Simulation summary

At the GGA-PBEsol level, Ti-site Mo in LiNbO3-type zinc metatitanate (sublattice concentration 1/8) shows a substitution energy of 4.45 eV.
According to MACE-MPA-0 (machine-learned potential), Ti-site Ni (12-fold site) in Se₄Ti₅ (I4/m, tetragonal) (sublattice concentration 1/15) has a substitution energy of 0.91 eV.